{"compound": "CH3CCH adsorbed on Mo(321)", "method": "r2SCAN+rVV10//rev-vdW-DF2", "remark": "the same calculation in rev-vdW-DF2 missed its lab check on binding energies", "harmonic free energy of adsorption at 10 Pa (200 °C) [eV]": -2.77, "harmonic free energy of adsorption at 10 Pa (300 °C) [eV]": -2.50, "harmonic free energy of adsorption at 10 Pa (400 °C) [eV]": -2.24}
{"compound": "PH3* on Si-terminated CoSi2(111)", "method": "rev-vdW-DF2", "remark": "this method missed its lab check on binding energies", "harmonic free energy of adsorption at 10 Pa (200 °C) [eV]": 0.01, "harmonic free energy of adsorption at 10 Pa (300 °C) [eV]": 0.26, "harmonic free energy of adsorption at 10 Pa (400 °C) [eV]": 0.50}
{"compound": "MoOI4 adsorbate on a Mo/Si-terminated (110) slab of tetragonal MoSi2", "method": "RPBE//rev-vdW-DF2", "remark": "the same calculation in rev-vdW-DF2 missed its lab check on binding energies", "harmonic free energy of adsorption at 10 Pa (200 °C) [eV]": -2.54, "harmonic free energy of adsorption at 10 Pa (300 °C) [eV]": -2.23, "harmonic free energy of adsorption at 10 Pa (400 °C) [eV]": -1.92}
{"compound": "BHF2/Ir(211) adsorption system", "method": "rev-vdW-DF2", "remark": "this method missed its lab check on binding energies; some starts fell apart, so it may be short-lived", "harmonic free energy of adsorption at 10 Pa (200 °C) [eV]": 0.82, "harmonic free energy of adsorption at 10 Pa (300 °C) [eV]": 1.02, "harmonic free energy of adsorption at 10 Pa (400 °C) [eV]": 1.22}
{"compound": "SiCl2I2* on Si-terminated NbSi2(10-12)", "method": "optB88-vdW//rev-vdW-DF2", "remark": "the same calculation in rev-vdW-DF2 missed its lab check on binding energies", "harmonic free energy of adsorption at 10 Pa (200 °C) [eV]": 0.59, "harmonic free energy of adsorption at 10 Pa (300 °C) [eV]": 0.85, "harmonic free energy of adsorption at 10 Pa (400 °C) [eV]": 1.11}
{"compound": "cyclo-CH2CH2CH2CH2CH2CH2CHCH adsorption structure on Rh(211)", "method": "r2SCAN+rVV10//rev-vdW-DF2", "remark": "the same calculation in rev-vdW-DF2 missed its lab check on binding energies; the slab's lower magnetic state isn't used", "harmonic free energy of adsorption at 10 Pa (200 °C) [eV]": -1.10, "harmonic free energy of adsorption at 10 Pa (300 °C) [eV]": -0.82, "harmonic free energy of adsorption at 10 Pa (400 °C) [eV]": -0.55}
{"compound": "HF adsorbed on Si-terminated tetragonal WSi2(112)", "method": "r2SCAN+rVV10//rev-vdW-DF2", "remark": "the same calculation in rev-vdW-DF2 missed its lab check on binding energies", "harmonic free energy of adsorption at 10 Pa (200 °C) [eV]": 0.63, "harmonic free energy of adsorption at 10 Pa (300 °C) [eV]": 0.82, "harmonic free energy of adsorption at 10 Pa (400 °C) [eV]": 1.00}
{"compound": "HF(ads) on TiSi2(021) (C49 structure, Si termination, a < c < b)", "method": "RPBE//rev-vdW-DF2", "remark": "the same calculation in rev-vdW-DF2 missed its lab check on binding energies", "harmonic free energy of adsorption at 10 Pa (200 °C) [eV]": 0.87, "harmonic free energy of adsorption at 10 Pa (300 °C) [eV]": 1.06, "harmonic free energy of adsorption at 10 Pa (400 °C) [eV]": 1.24}
{"compound": "cyclo[C(CH(CH3)2)CH2CH2C(CH3)CHCH] adsorbed on Ru(0001)", "method": "r2SCAN+rVV10//rev-vdW-DF2", "remark": "the same calculation in rev-vdW-DF2 missed its lab check on binding energies", "harmonic free energy of adsorption at 10 Pa (200 °C) [eV]": -1.61, "harmonic free energy of adsorption at 10 Pa (300 °C) [eV]": -1.30, "harmonic free energy of adsorption at 10 Pa (400 °C) [eV]": -1.00}
{"compound": "SiCl4* on Si-terminated NiSi2(111)", "method": "r2SCAN+rVV10//rev-vdW-DF2", "remark": "the same calculation in rev-vdW-DF2 missed its lab check on binding energies", "harmonic free energy of adsorption at 10 Pa (200 °C) [eV]": 0.75, "harmonic free energy of adsorption at 10 Pa (300 °C) [eV]": 0.98, "harmonic free energy of adsorption at 10 Pa (400 °C) [eV]": 1.21}
{"compound": "NH3* on Al-terminated RuAl(100)", "method": "r2SCAN+rVV10//rev-vdW-DF2", "remark": "the same calculation in rev-vdW-DF2 missed its lab check on binding energies", "harmonic free energy of adsorption at 10 Pa (200 °C) [eV]": 0.12, "harmonic free energy of adsorption at 10 Pa (300 °C) [eV]": 0.33, "harmonic free energy of adsorption at 10 Pa (400 °C) [eV]": 0.54}
{"compound": "TiI4 adsorbed on Al-terminated γ-TiAl(110)", "method": "optB88-vdW//rev-vdW-DF2", "remark": "the same calculation in rev-vdW-DF2 missed its lab check on binding energies; an adsorbed state has a lower form, perhaps behind a barrier", "harmonic free energy of adsorption at 10 Pa (200 °C) [eV]": 0.20, "harmonic free energy of adsorption at 10 Pa (300 °C) [eV]": 0.46, "harmonic free energy of adsorption at 10 Pa (400 °C) [eV]": 0.71}
{"compound": "CH3CH(CH3)OH/Co(0001) adsorption system", "method": "optB88-vdW//rev-vdW-DF2", "remark": "the same calculation in rev-vdW-DF2 missed its lab check on binding energies", "harmonic free energy of adsorption at 10 Pa (200 °C) [eV]": 0.45, "harmonic free energy of adsorption at 10 Pa (300 °C) [eV]": 0.69, "harmonic free energy of adsorption at 10 Pa (400 °C) [eV]": 0.93}
{"compound": "TaCl3* on Al-terminated Al3Ta(110)", "method": "r2SCAN+rVV10//rev-vdW-DF2", "remark": "the same calculation in rev-vdW-DF2 missed its lab check on binding energies", "harmonic free energy of adsorption at 10 Pa (200 °C) [eV]": -2.59, "harmonic free energy of adsorption at 10 Pa (300 °C) [eV]": -2.33, "harmonic free energy of adsorption at 10 Pa (400 °C) [eV]": -2.07}
{"compound": "Al(CH3)2Br adsorbed on Al/Sc-terminated Al3Sc(111)", "method": "rev-vdW-DF2", "remark": "this method missed its lab check on binding energies; some starts fell apart, so it may be short-lived", "harmonic free energy of adsorption at 10 Pa (200 °C) [eV]": -0.13, "harmonic free energy of adsorption at 10 Pa (300 °C) [eV]": 0.14, "harmonic free energy of adsorption at 10 Pa (400 °C) [eV]": 0.41}
{"compound": "adsorbed AlI on Al/Ni-terminated NiAl(110)", "method": "RPBE//rev-vdW-DF2", "remark": "the same calculation in rev-vdW-DF2 missed its lab check on binding energies", "harmonic free energy of adsorption at 10 Pa (200 °C) [eV]": -0.81, "harmonic free energy of adsorption at 10 Pa (300 °C) [eV]": -0.56, "harmonic free energy of adsorption at 10 Pa (400 °C) [eV]": -0.32}
{"compound": "PtI2 on the silicon-terminated PtSi(011) surface, Miller index referred to axes b < a < c", "method": "optB88-vdW//rev-vdW-DF2", "remark": "the same calculation in rev-vdW-DF2 missed its lab check on binding energies", "harmonic free energy of adsorption at 10 Pa (200 °C) [eV]": -3.16, "harmonic free energy of adsorption at 10 Pa (300 °C) [eV]": -2.89, "harmonic free energy of adsorption at 10 Pa (400 °C) [eV]": -2.62}
{"compound": "CH3F adsorption on Ni-terminated δ-Ni2Si(100), axes ordered b < a < c", "method": "rev-vdW-DF2", "remark": "this method missed its lab check on binding energies", "harmonic free energy of adsorption at 10 Pa (200 °C) [eV]": 0.68, "harmonic free energy of adsorption at 10 Pa (300 °C) [eV]": 0.88, "harmonic free energy of adsorption at 10 Pa (400 °C) [eV]": 1.08}
{"compound": "tmeda adsorbed on Ni/Si-terminated NiSi(010) (axes b < a < c)", "system": "tmeda: tetramethylethylenediamine", "method": "optB88-vdW//rev-vdW-DF2", "remark": "the same calculation in rev-vdW-DF2 missed its lab check on binding energies", "harmonic free energy of adsorption at 10 Pa (200 °C) [eV]": -0.01, "harmonic free energy of adsorption at 10 Pa (300 °C) [eV]": 0.29, "harmonic free energy of adsorption at 10 Pa (400 °C) [eV]": 0.59}
{"compound": "Al(CH3)F2* on Al-terminated Al3Ti(110)", "method": "optB88-vdW//rev-vdW-DF2", "remark": "the same calculation in rev-vdW-DF2 missed its lab check on binding energies", "harmonic free energy of adsorption at 10 Pa (200 °C) [eV]": -0.56, "harmonic free energy of adsorption at 10 Pa (300 °C) [eV]": -0.30, "harmonic free energy of adsorption at 10 Pa (400 °C) [eV]": -0.04}
{"compound": "atomic F adsorbed on Mo/N-terminated β-Mo2N(001)", "method": "RPBE//rev-vdW-DF2", "remark": "the same calculation in rev-vdW-DF2 missed its lab check on binding energies", "harmonic free energy of adsorption at 10 Pa (200 °C) [eV]": -3.88, "harmonic free energy of adsorption at 10 Pa (300 °C) [eV]": -3.68, "harmonic free energy of adsorption at 10 Pa (400 °C) [eV]": -3.47}
{"compound": "SiI3CH3* on Si-terminated TaSi2(10-12)", "method": "r2SCAN+rVV10//rev-vdW-DF2", "remark": "the same calculation in rev-vdW-DF2 missed its lab check on binding energies", "harmonic free energy of adsorption at 10 Pa (200 °C) [eV]": 0.68, "harmonic free energy of adsorption at 10 Pa (300 °C) [eV]": 0.95, "harmonic free energy of adsorption at 10 Pa (400 °C) [eV]": 1.21}
{"compound": "CH3I on Ru/Si-terminated RuSi(110) (CsCl prototype)", "method": "rev-vdW-DF2", "remark": "this method missed its lab check on binding energies", "harmonic free energy of adsorption at 10 Pa (200 °C) [eV]": 0.30, "harmonic free energy of adsorption at 10 Pa (300 °C) [eV]": 0.53, "harmonic free energy of adsorption at 10 Pa (400 °C) [eV]": 0.75}
{"compound": "NiCp2 adsorbed on Ni(111)", "method": "optB88-vdW//rev-vdW-DF2", "remark": "the same calculation in rev-vdW-DF2 missed its lab check on binding energies", "harmonic free energy of adsorption at 10 Pa (200 °C) [eV]": -0.36, "harmonic free energy of adsorption at 10 Pa (300 °C) [eV]": -0.09, "harmonic free energy of adsorption at 10 Pa (400 °C) [eV]": 0.17}
{"compound": "SiI4 bound to the Si-terminated (210) face of TiSi (unit cell with b < c < a)", "method": "optB88-vdW//rev-vdW-DF2", "remark": "the same calculation in rev-vdW-DF2 missed its lab check on binding energies; an adsorbate has partly split; some starts fell apart, so it may be short-lived", "harmonic free energy of adsorption at 10 Pa (200 °C) [eV]": -1.71, "harmonic free energy of adsorption at 10 Pa (300 °C) [eV]": -1.46, "harmonic free energy of adsorption at 10 Pa (400 °C) [eV]": -1.21}
{"compound": "adsorbed CH2NH on Al/Co-terminated CoAl(110)", "method": "RPBE//rev-vdW-DF2", "remark": "the same calculation in rev-vdW-DF2 missed its lab check on binding energies", "harmonic free energy of adsorption at 10 Pa (200 °C) [eV]": 0.22, "harmonic free energy of adsorption at 10 Pa (300 °C) [eV]": 0.49, "harmonic free energy of adsorption at 10 Pa (400 °C) [eV]": 0.77}
{"compound": "atomic I adsorbed on Al-terminated θ-CuAl2(001)", "method": "RPBE//rev-vdW-DF2", "remark": "the same calculation in rev-vdW-DF2 missed its lab check on binding energies", "harmonic free energy of adsorption at 10 Pa (200 °C) [eV]": -1.41, "harmonic free energy of adsorption at 10 Pa (300 °C) [eV]": -1.21, "harmonic free energy of adsorption at 10 Pa (400 °C) [eV]": -1.00}
{"compound": "CHCCHO/Cu(111) adsorption system", "method": "optB88-vdW//rev-vdW-DF2", "remark": "the same calculation in rev-vdW-DF2 missed its lab check on binding energies", "harmonic free energy of adsorption at 10 Pa (200 °C) [eV]": -0.28, "harmonic free energy of adsorption at 10 Pa (300 °C) [eV]": 0.00, "harmonic free energy of adsorption at 10 Pa (400 °C) [eV]": 0.28}
{"compound": "Al(EtCp) adsorbed on Al/Ir-terminated IrAl(110)", "method": "rev-vdW-DF2", "remark": "this method missed its lab check on binding energies", "harmonic free energy of adsorption at 10 Pa (200 °C) [eV]": -2.14, "harmonic free energy of adsorption at 10 Pa (300 °C) [eV]": -1.86, "harmonic free energy of adsorption at 10 Pa (400 °C) [eV]": -1.58}
{"compound": "CH2CCH2/Pt(111) adsorption system", "method": "rev-vdW-DF2", "remark": "this method missed its lab check on binding energies", "harmonic free energy of adsorption at 10 Pa (200 °C) [eV]": -1.04, "harmonic free energy of adsorption at 10 Pa (300 °C) [eV]": -0.76, "harmonic free energy of adsorption at 10 Pa (400 °C) [eV]": -0.49}
{"compound": "CH3CHNCH3 on the silicon-terminated IrSi(011) surface, Miller index referred to axes b < a < c", "method": "rev-vdW-DF2", "remark": "this method missed its lab check on binding energies", "harmonic free energy of adsorption at 10 Pa (200 °C) [eV]": -0.37, "harmonic free energy of adsorption at 10 Pa (300 °C) [eV]": -0.11, "harmonic free energy of adsorption at 10 Pa (400 °C) [eV]": 0.15}
{"compound": "MoOI2* on Si-terminated Mo3Si(110)", "method": "RPBE//rev-vdW-DF2", "remark": "the same calculation in rev-vdW-DF2 missed its lab check on binding energies", "harmonic free energy of adsorption at 10 Pa (200 °C) [eV]": -1.26, "harmonic free energy of adsorption at 10 Pa (300 °C) [eV]": -0.95, "harmonic free energy of adsorption at 10 Pa (400 °C) [eV]": -0.64}